DFT results

crystal; space group; experiment; method; magnetic moment per atom [μ_B/atom]
rhombohedral lead bismuth selenide (PbBi2Se4); R-3m; -; r2SCAN+rVV10; 0.00
CsNa7Br2; P4/mmm; -; optB86b-vdW; 0.00
orthorhombic rhenium technetium boride (ReTcB4); Pmma; -; r²SCAN; 0.00
NbWReS6; P1; -; HSE06+D3; 0.00
monoclinic GeHfO8Ti2; C2; -; r²SCAN; 0.00
cubic intermetallic MgIr8Al7; Pm-3m; -; r²SCAN; 0.00
hexagonal BNi6Si2; P-62m; -; r²SCAN; 0.00
rhombohedral BiFeO3; R3c; BiFeO3 (perovskite): saturation moment per atom = 0.01 μB (in a saturating field, 5 K, weak ferromagnetism of canted antiferromagnet, epitaxial film, SQUID magnetometry); r2SCAN+U; 0.00
tetragonal Al2SiTe; I-42d; -; HSE06+D3; 0.00
Ag2HgBr4; Cmmm; -; r2SCAN+rVV10; 0.00
trigonal CsO8S2Sb; P-3; -; rev-vdW-DF2; 0.00
cubic copper magnesium aluminum sulfide (Cu24MgAl7S32); P-43m; -; r²SCAN; 0.00
tetragonal GeRbSbSnTe; P4_2; -; HSE06; 0.00
cubic intermetallic TiV7; Im-3m; -; r²SCAN; 0.00
triclinic Cs5F28OReTa4; P1; -; r2SCAN+rVV10; 0.00
trigonal Al3O7P; P31m; -; r²SCAN; 0.00